First-principles data

r²SCAN gives La₂RhSn₄ in No. 38 a mean atomic volume of 27.1 Å³ per atom.
GGA-PBEsol predicts that a neutral Au monovacancy (VAu) (next to 7 Au, 3 In and 2 Pd) in PdAu₄In in No. 12 (cell size N_atoms = 36) has a N(E) within ~0.4 eV of EF of 0.324 states/eV per atom.
mBEEF predicts that Fe₃Co₂NiGe₃ in No. 38 has a net magnetization of 1.02 μ_B/atom.
r²SCAN gives a substitutional Zr impurity at the Ti site (ZrTi) in TiNbCo₅Al in No. 123 (1 out of 4) a N(E) within ~0.4 eV of EF of 0.439 states/eV per atom, a near-EF spin polarization of -11.64 %, a total spin magnetic moment of the cell of 4.077 μB and a highest spin moment of any atom of 1.248 μB.